- diamond cubic elemental silicon, v_{Si}, charge -1, spin 1/2, about C2v symmetry, nucleus: Si with 4 Si at 2.35 to 2.36 Å, 3.99 Å from the atom with the most spin, mean of 4 alike: PBEsol on HSE06 geometries (remark: not the lowest state that a search found; the ground state is unsure; the isotropic part lacks core polarization) isotropic ²⁹Si hyperfine coupling a -11.5 MHz, axial ²⁹Si hyperfine coupling b (A∥ = a + 2b) -1.98 MHz